{"formula": "YAlN2", "sg": "C2/m", "xc": "r²SCAN", "⟨d⟩ from the Y site to its 6 NNs [Å]": 2.353}
{"formula": "Y4SbTe3S", "sg": "Cm", "xc": "r²SCAN", "⟨d⟩ from the Y site to its 6 NNs [Å]": 3.024}